DFT results

Compound & System & Functional & Result \\
\hline
transition state in the aqueous cleavage of the Si-Si bond of Si(SiH3)(OH)2-SiH3 (a cluster model of silicon) by water & no further explicit waters, etchant at 1 mol/L, direct path with no adduct; at this point: Si-O forms, Si-Si breaks and H transfer & ωB97M-V/SMD//B3LYP-D4 & Si(central)–Si(leaving) Wiberg index 0.28; intrinsic atomic orbital partial charge on the central silicon atom 1.42 e; IAO charge on the leaving Si -0.20 e; Wiberg bond order (WBO) of the forming silicon–oxygen bond 0.46 \\
the first intermediate in the aqueous cleavage of the Si-Si bond of Si(OH)-Si at a corner of a ten-atom cage cut from silicon and capped with H, as on a (111) face (a cluster model of silicon) by HF2⁻ with NH4⁺ & 3 further explicit waters, etchant at 1 mol/L, its parts already together, associative path; at this point: adduct & ωB97M-V/SMD//B3LYP-D4 & Si(central)–Si(leaving) Wiberg index 0.77; intrinsic atomic orbital partial charge on the central silicon atom 0.80 e; IAO charge on the leaving Si 0.04 e; Si–F Wiberg index for the newly created bond 0.34 \\
second intermediate in the aqueous oxidation of the Si-Si bond of SiF3-SiH2SiH3 (a cluster model of silicon) by HO2⁻ & 3 further explicit waters, etchant at 1 mol/L, multistep oxidation; at this point: adduct & ωB97M-V/SMD//B3LYP-D4 & Si(central)–Si(leaving) Wiberg index 0.79; intrinsic atomic orbital partial charge on the central silicon atom 1.65 e; IAO charge on the leaving Si 0.07 e \\
intermediate in the aqueous oxidation of the Si-Si bond of Si(SiH3)2F-SiH3 (a cluster model of silicon) by peracetic acid with HF & 3 further explicit waters, etchant at 1 mol/L, its parts already together, multistep oxidation; at this point: adduct & ωB97M-V/SMD//B3LYP-D4 & Si(central)–Si(leaving) Wiberg index 0.94; intrinsic atomic orbital partial charge on the central silicon atom 0.57 e; IAO charge on the leaving Si 0.36 e; Si–O Wiberg index for the newly created bond 0.34 \\
second transition state in the aqueous oxidation of the Si-Si bond of SiHF-Si on an edge of a ten-atom cage cut from silicon and capped with H, as on a (100) face (a cluster model of silicon) by H2O2 with F⁻ & 3 further explicit waters, etchant at 1 mol/L, its parts already together, multistep oxidation; at this point: 2 H transfers & ωB97M-V/SMD//B3LYP-D4 & Si(central)–Si(leaving) Wiberg index 0.92; intrinsic atomic orbital partial charge on the central silicon atom 0.80 e; IAO charge on the leaving Si -0.01 e \\
first transition state in the aqueous oxidation of the Si-Si bond of SiH(SiH3)(OH)-SiH3 (a cluster model of silicon) by H2O2 with NH3 & 3 further explicit waters, etchant at 1 mol/L, its parts already together, multistep oxidation; at this point: Si-O forms and H transfer & ωB97M-V/SMD//B3LYP-D4 & Si(central)–Si(leaving) Wiberg index 0.96; intrinsic atomic orbital partial charge on the central silicon atom 0.69 e; IAO charge on the leaving Si 0.35 e; Wiberg bond order (WBO) of the forming silicon–oxygen bond 0.09 \\
transition state in the aqueous cleavage of the Si-Si bond of SiH3-SiH3 (a cluster model of silicon) by HF2⁻ & 6 further explicit waters, etchant at 1 mol/L, direct path with no adduct; at this point: Si-F forms, Si-Si breaks and 2 H transfers & ωB97M-V/SMD//B3LYP-D4 & Si(central)–Si(leaving) Wiberg index 0.12; intrinsic atomic orbital partial charge on the central silicon atom 1.02 e; IAO charge on the leaving Si -0.08 e; Wiberg bond order (WBO) of the forming silicon–fluorine bond 0.57 \\
intermediate in the aqueous oxidation of the Si-Si bond of Si(OH)F-Si on an edge of a ten-atom cage cut from silicon and capped with H, as on a (100) face (a cluster model of silicon) by H2O2 with HF & 3 further explicit waters, etchant at 1 mol/L, its parts already together, multistep oxidation; at this point: adduct & ωB97M-V/SMD//B3LYP-D4 & Si(central)–Si(leaving) Wiberg index 0.91; intrinsic atomic orbital partial charge on the central silicon atom 1.14 e; IAO charge on the leaving Si -0.01 e \\
first transition state in the aqueous cleavage of the Si-Si bond of Si(OH)-Si at a corner of a ten-atom cage cut from silicon and capped with H, as on a (111) face (a cluster model of silicon) by OH⁻ & 3 further explicit waters, etchant at 1 mol/L, associative path; at this point: Si-O forms and H transfer & ωB97M-V/SMD//B3LYP-D4 & Si(central)–Si(leaving) Wiberg index 0.94; intrinsic atomic orbital partial charge on the central silicon atom 0.63 e; IAO charge on the leaving Si 0.19 e; Wiberg bond order (WBO) of the forming silicon–oxygen bond 0.15 \\
intermediate in the aqueous oxidation of the Si-Si bond of SiHF-Si on an edge of a ten-atom cage cut from silicon and capped with H, as on a (100) face (a cluster model of silicon) by H2O2 with NH3 & 3 further explicit waters, etchant at 1 mol/L, its parts already together, multistep oxidation; at this point: adduct & ωB97M-V/SMD//B3LYP-D4 & Si(central)–Si(leaving) Wiberg index 0.89; intrinsic atomic orbital partial charge on the central silicon atom 0.83 e; IAO charge on the leaving Si -0.02 e; Si–O Wiberg index for the newly created bond 0.45 \\
first transition state in the aqueous cleavage of the Si-Si bond of SiF3-SiH2F (a cluster model of silicon) by water & 3 further explicit waters, in pure water, associative path; at this point: Si-O forms and H transfer & ωB97M-V/SMD//B3LYP-D4 & Si(central)–Si(leaving) Wiberg index 0.87; intrinsic atomic orbital partial charge on the central silicon atom 1.66 e; IAO charge on the leaving Si 0.85 e; Wiberg bond order (WBO) of the forming silicon–oxygen bond 0.22 \\
first transition state in the aqueous oxidation of the Si-Si bond of SiH3-SiH3 (a cluster model of silicon) by H2O2 & 6 further explicit waters, etchant at 1 mol/L, multistep oxidation; at this point: Si-O forms and 2 H transfers & ωB97M-V/SMD//B3LYP-D4 & Si(central)–Si(leaving) Wiberg index 0.99; intrinsic atomic orbital partial charge on the central silicon atom 0.45 e; IAO charge on the leaving Si 0.36 e; Wiberg bond order (WBO) of the forming silicon–oxygen bond 0.15 \\
first intermediate in the aqueous oxidation of the Si-Si bond of Si(SiH3)F2-SiH3 (a cluster model of silicon) by HO2⁻ & 6 further explicit waters, etchant at 1 mol/L, multistep oxidation; at this point: adduct & ωB97M-V/SMD//B3LYP-D4 & Si(central)–Si(leaving) Wiberg index 0.91; intrinsic atomic orbital partial charge on the central silicon atom 1.16 e; IAO charge on the leaving Si 0.31 e; Si–O Wiberg index for the newly created bond 0.37 \\
first transition state in the aqueous oxidation of the Si-Si bond of Si(SiH3)2F-SiH3 (a cluster model of silicon) by H2O2 with HF & 3 further explicit waters, etchant at 1 mol/L, its parts already together, multistep oxidation; at this point: Si-O forms and H transfer & ωB97M-V/SMD//B3LYP-D4 & Si(central)–Si(leaving) Wiberg index 0.96; intrinsic atomic orbital partial charge on the central silicon atom 0.56 e; IAO charge on the leaving Si 0.38 e; Wiberg bond order (WBO) of the forming silicon–oxygen bond 0.31 \\
first TS, Si-Si cleavage of Si(SiH3)F2-SiH3 (Si cluster) by HF2⁻, aq. & 2 further explicit waters, etchant at 1 mol/L, associative path; at this point: Si-F forms & ωB97M-V/SMD//B3LYP-D4 & Si(central)–Si(leaving) Wiberg index 0.94; intrinsic atomic orbital partial charge on the central silicon atom 1.17 e; IAO charge on the leaving Si 0.35 e; Wiberg bond order (WBO) of the forming silicon–fluorine bond 0.17 \\
first transition state in the aqueous cleavage of the Si-Si bond of SiH2(SiH3)-SiH3 (a cluster model of silicon) by water & 6 further explicit waters, in pure water, direct path with no adduct; at this point: Si-O forms, Si-Si breaks and 2 H transfers & ωB97M-V/SMD//B3LYP-D4 & Si(central)–Si(leaving) Wiberg index 0.49; intrinsic atomic orbital partial charge on the central silicon atom 0.67 e; IAO charge on the leaving Si -0.06 e; Wiberg bond order (WBO) of the forming silicon–oxygen bond 0.53 \\
intermediate in the aqueous cleavage of the Si-Si bond of Si(SiH3)F2-SiH3 (a cluster model of silicon) by HF2⁻ & no further explicit waters, etchant at 1 mol/L, associative path; at this point: adduct & ωB97M-V/SMD//B3LYP-D4 & Si(central)–Si(leaving) Wiberg index 0.92; intrinsic atomic orbital partial charge on the central silicon atom 1.21 e; IAO charge on the leaving Si 0.32 e \\
first reaction intermediate for OH⁻(aq) cleaving the Si-Si bond of Si(SiH3)3-SiH3 (a silicon cluster model) & 3 further explicit waters, etchant at 1 mol/L, associative path; at this point: adduct & ωB97M-V/SMD//B3LYP-D4 & Si(central)–Si(leaving) Wiberg index 0.49; intrinsic atomic orbital partial charge on the central silicon atom 0.31 e; IAO charge on the leaving Si -0.02 e; Si–O Wiberg index for the newly created bond 0.45 \\
intermediate in the aqueous cleavage of the Si-Si bond of SiH3-SiH3 (a cluster model of silicon) by HF & 2 further explicit waters, etchant at 1 mol/L, associative path; at this point: adduct & ωB97M-V/SMD//B3LYP-D4 & Si(central)–Si(leaving) Wiberg index 0.81; intrinsic atomic orbital partial charge on the central silicon atom 0.73 e; IAO charge on the leaving Si 0.20 e; Si–F Wiberg index for the newly created bond 0.35 \\
third transition state of the wet etch of Si by aqueous OH⁻, for cleavage of the Si-Si bond of the cluster Si(SiH3)3-SiH3 & 3 further explicit waters, etchant at 1 mol/L, associative path; at this point: H transfer & ωB97M-V/SMD//B3LYP-D4 & Si(central)–Si(leaving) Wiberg index 0.03; intrinsic atomic orbital partial charge on the central silicon atom 0.49 e; IAO charge on the leaving Si -0.08 e \\
first intermediate in the aqueous cleavage of the Si-Si bond of Si(SiH3)2F-SiH3 (a cluster model of silicon) by water (helped by H3PO4) & 3 further explicit waters, etchant at 1 mol/L, associative path; at this point: adduct & ωB97M-V/SMD//B3LYP-D4 & Si(central)–Si(leaving) Wiberg index 0.79; intrinsic atomic orbital partial charge on the central silicon atom 0.75 e; IAO charge on the leaving Si 0.15 e; Si–O Wiberg index for the newly created bond 0.62 \\